{"compound": "Mn1 O4 Sr2", "space_group": "#14", "method": "r²SCAN+U", "largest sphere-integrated spin magnetic moment [μ_B]": 2.33, "energy change from the most favourable altermagnetic order to the most favourable competing order [meV per magnetic atom]": -3.8, "experiment": "Mn1 O4 Sr2 (K2NiF4 type, I4/mmm): ordered moment 2.42 μB (for Mn, along c, neutron diffraction)"}